Simulation summary

zinc-blende boron phosphide, Cl interstitial defect (Cl_i), charge state +1 by GGA-PBEsol (remark: from a small supercell, whose images affect the defect strongly) => Cl–P distance to the 2nd nearest P atom 2.35 Å, Cl–P stretching force constant for the 2nd nearest P atom 7.0 eV/Å²